Simulation summary

r2SCAN shifted to the HSE06 gap run on monoclinic LiClO₄·H₂O (C2/c) finished: refractive index at 589 nm for light polarized at 40° to a = 1.56, index of refraction for b-polarized light (589 nm) = 1.58, n(589 nm) at 18° from c = 1.58
r2SCAN+rVV10 run on rhombohedral Tl₃SbS₃ (R3m) finished: V_zz at the S nucleus = 10.3 ×10²¹ V/m², sulfur electric field gradient (EFG) asymmetry parameter = 0.31, magnitude of the S quadrupole coupling constant = 17.3 MHz, highest-frequency S NQR line = 8.80 MHz
DFT-r2SCAN run on orthorhombic ZrCoIr (Imma) finished: d ln M/d ln V = 1.23, hydrostatic bulk modulus = 208 GPa
DFT-r2SCAN run on orthorhombic Bi₂TiO₅ (Cmc2₁) finished: mean atoms-in-molecules (AIM) charge on Bi = 1.97 e, mean atoms-in-molecules (AIM) charge on Ti = 2.23 e, mean atoms-in-molecules (AIM) charge on O = -1.23 e
DFT-r2SCAN run on CdSO3 (R-3) finished: electron occupation of the 4d subshell per cadmium atom = 10, Cd 4d-band center vs. VBM (occupied states) = -6.93 eV, electron occupation of the 3p subshell per sulfur atom = 2.1, S 3p-band center vs. VBM (occupied states) = -5.26 eV, electron occupation of the 2p subshell per oxygen atom = 5.0, O 2p-band center vs. VBM (occupied states) = -3.73 eV
DFT-r2SCAN run on half-Heusler ThPtSn finished: average atomic basin volume of thorium from Bader analysis = 23.4 Å^3, average atomic basin volume of platinum from Bader analysis = 27.7 Å^3, average atomic basin volume of tin from Bader analysis = 27.4 Å^3
DFT-r2SCAN run on orthorhombic Ce₃Pt₅Si (Imma) finished: absolute local spin moment on Ce including SOC = 0.72 μB, spin contribution to the total magnetic moment with SOC = 2.26 μB per formula unit
r2SCAN+SOC run on C13H14ClN (P21) finished: band gap E_g including spin-orbit coupling (r2SCAN) = 2.95 eV
r2SCAN+rVV10 run on trigonal RbPbSbBr₆ (P312) finished: V/N = 38.8 A^3/atom
DFT-r2SCAN run on orthorhombic KCaH₃ (Pnma) finished: V/N = 17.5 A^3/atom
DFT-r2SCAN run on tetragonal La₂Rh₂Cd (P4/mbm) finished: bulk elastic modulus = 81 GPa
DFT-r2SCAN run on tetragonal RuZnSn₄ (I4/mcm), 119Sn Mössbauer spectroscopy finished: Sn Mössbauer isomer shift with respect to CaSnO₃ or SnO₂ = 2.11 mm/s, quadrupole splitting ΔE_Q of Sn = -0.52 mm/s, V_zz at the Sn nucleus = 5.52 ×10²¹ V/m², tin electric field gradient (EFG) asymmetry parameter = 0.96
DFT-r2SCAN run on orthorhombic BaCa₂Zn₄ (Immm) finished: V_zz at the Ba nucleus = 6.80 ×10²¹ V/m², barium electric field gradient (EFG) asymmetry parameter = 0.44, magnitude of the Ba quadrupole coupling constant = 38.8 MHz, highest-frequency Ba NQR line = 20.0 MHz, V_zz at the Ca nucleus = 0.73 ×10²¹ V/m², calcium electric field gradient (EFG) asymmetry parameter = 0.53
r2SCAN+rVV10 run on monoclinic Sn₄PTe₂Se (P2/m) finished: Sn–P nearest-neighbor distance = 2.86 angstrom, Sn–Se nearest-neighbor distance = 2.95 angstrom, Sn–Te nearest-neighbor distance = 3.08 angstrom
DFT-r2SCAN run on ScAu8Ga2 (C2/m) finished: hyperbolic spectral bandwidth Δ(ħω) = 0.00 eV, mean imaginary part of the interband dielectric function from 800 to 2500 nm = 57
DFT-r2SCAN run on monoclinic Pt₈Al₂Si (C2/m) finished: ρ × λ (worst axis) = 30.7 ×10⁻¹⁶ Ω m²